Task: estimate the PBEsol result for the (110) surface plane of Pd₂AgSn (space group No. 225) (9.0 Å slab).
Answer: surface energy σ 1.1 J/m²

Q: What does vdW-DF3-opt2 give for the (010) surface plane of Sr₅CaO₆ (space group No. 12) (16.1 Å slab) (remark: doubtful: it includes the strain energy of another functional's geometry)?
A: The surface energy σ is 1.3 J/m².

Task: estimate the r2SCAN result for the (001) surface of Rb2ZrCl2I4 (space group C2/m) (6.4 Å film).
Answer: surface energy σ 0.0 J/m²

Q: What does PBEsol give for the (112̄0) surface plane of Sc₄InSnC₂ (space group No. 187) (5.0 Å slab)?
A: The surface energy σ is 1.6 J/m².

Q: What does r2SCAN give for the (101) surface plane of VW₄Si₃ (space group No. 140) (6.4 Å slab)?
A: The surface energy σ is 2.6 J/m².

Task: estimate the rev-vdW-DF2 result for the (110) surface plane of Ir₄CuAl₅ (space group No. 123) (4.2 Å slab) (remark: doubtful: it includes the strain energy of another functional's geometry).
Answer: surface energy σ 2.1 J/m²

Q: What does PBEsol give for the (112̄0) surface plane of CaPtGa (space group No. 187) (8.6 Å slab)?
A: The surface energy σ is 1.1 J/m².

Task: estimate the r2SCAN+SOC result for the (112̄0) surface plane of Zr₂GaC (space group No. 160) (6.6 Å slab) (remark: doubtful: it includes the strain energy of another functional's geometry).
Answer: surface energy σ 1.9 J/m²

Q: What does PBEsol give for the (010) surface plane of CuSn₂As₃ (space group No. 9) (6.2 Å slab)?
A: The surface energy σ is 0.6 J/m².

Task: estimate the r2SCAN result for the (010) surface plane of ordered Mg₀.₅Cd₀.₂₅Zn₀.₂₅Se (space group No. 8) (8.3 Å slab).
Answer: surface energy σ 0.4 J/m²

Q: What does PBEsol give for the (001) surface plane of In₃Se₂S₂ (space group No. 12) (6.6 Å slab)?
A: The surface energy σ is 0.3 J/m².

Task: estimate the SCAN result for the (010) surface plane of GaBiO₄ (space group No. 65) (10.1 Å slab) (remark: doubtful: it includes the strain energy of another functional's geometry).
Answer: surface energy σ 0.7 J/m²

Task: estimate the PBEsol result for the (112̄0) surface plane of PtCu₆ (space group No. 148) (10.2 Å slab).
Answer: surface energy σ 1.9 J/m²

Task: estimate the r2SCAN result for the (110) surface plane of Au₅CuBi₄ (space group No. 79) (18.2 Å slab).
Answer: surface energy σ 0.4 J/m²

Q: What does MACE-MPA-0 (machine-learned potential) give for the (100) surface plane of LaNiBN (space group No. 129) (3.7 Å slab)?
A: The surface energy σ is 1.2 J/m².

Q: What does HSE06 give for the (100) surface plane of Ba₂ScO₄ (space group No. 139) (10.3 Å slab) (remark: doubtful: it includes the strain energy of another functional's geometry)?
A: The surface energy σ is 0.7 J/m².